Formula	Space group	Functional	net magnetic moment μ [μB per atom]
Hf₇O₁₆Ru	P1	DFT-r2SCAN	0.00
TiFe14Ga	Cmmm	DFT-r2SCAN	2.13
As₈F₄₈N₈PoS₁₅	Cm	rev-vdW-DF2	0.00
AlLi₅O₈Si₂	Pc	r2SCAN+rVV10	0.00
CuHf₅Sb₃	P6₃/mcm	DFT-r2SCAN	0.00
PRhS	P2₁3	DFT-r2SCAN	0.00
alpha-lithium oxide	-	DFT-r2SCAN	0.00
Co₂Ge₇U₃	Cmmm	DFT-r2SCAN	0.00
GaMn₂O₄	Imma	r2SCAN+U	0.00
GaNaTe₂	I4/mcm	HSEsol	0.00
Bi₂GaLa	P6/mmm	r2SCAN+rVV10	0.00
Ge₂O₇Ta₂	Cmc2₁	DFT-HSE06	0.00